When monoclinic Ba(O2)2 [No. 15] is calculated with r²SCAN+rVV10, the average volume per atom is 14 Å³ per atom.
We ran r²SCAN+rVV10 with independent particles and HSE06's gap on Cs2Mg2Te3 [C2/m] and found that its difference in optical absorption threshold between polarizations is 0.43 eV, its independent-particle electronic dielectric constant is 4.63, its photovoltaic efficiency limit for an absorber thickness of 500 nm is 4.2 % and its absorption coefficient at 589 nm is 0.00 per μm.
When monoclinic CaZrSi2O7 [No. 5] is calculated with r2SCAN, the r2SCAN-calculated ε_inf is 3.17.
When V4Ga2N [I41/amd] is calculated with r²SCAN, from the Fermi surface, the directionally averaged Drude plasma energy is 1.99 eV.
When tetragonal Y2RuCd [No. 123] is calculated with r²SCAN+rVV10, the density ρ is 7.20 g/cm³, the energy above the convex hull of competing phases is -24 meV per atom, the cohesion energy is 4.58 eV per atom and the total density of states (TDOS) at EF is 0.64 per eV per atom.
We ran Boltzmann equation in r²SCAN+rVV10 on rhombohedral BiScTe3 [No. 160] and found that its wave-like tunneling fraction of the lattice thermal conductivity at 300 K from the Boltzmann transport equation with r2SCAN is 2.15 %, its max-to-min anisotropy ratio of the phonon thermal conductivity at 300 K from r²SCAN BTE calculations is 3.11, its smallest principal value of the lattice thermal conductivity tensor at 300 K from the Boltzmann transport equation with r²SCAN is 0.97 W m⁻¹ K⁻¹, its mean relative spectral width of the phonon modes at 300 K from Boltzmann transport theory at the r²SCAN level is 1.80 % and its Tr(κL)/3 at 300 K from DFT (r2SCAN) and the Boltzmann transport equation is 2.34 W m⁻¹ K⁻¹.
When the (061) surface of Dy2Ni2Cd3 [Cmmm] (no spin) is calculated with r2SCAN, the electron work function is 3.6 eV.
We ran r2SCAN on a (11-20) slab of C14 TiZn2 and found that its electron work function is 4.5 eV.